DFT results

We ran DFT-PBEsol on a neutral Sb monovacancy in SrScSb in I4/mmm (30 atoms/cell) and found that its density of states within about 0.4 eV of the Fermi level is 1.184 states/eV per atom.
We ran DFT (r2SCAN) on V3MnGa2C2 in P3m1 and found that its density of states within about 0.4 eV of the Fermi level is 0.452 states/eV per atom, its spin polarisation near the Fermi level is -18.71 % and its largest spin moment on one atom is 2.706 μB.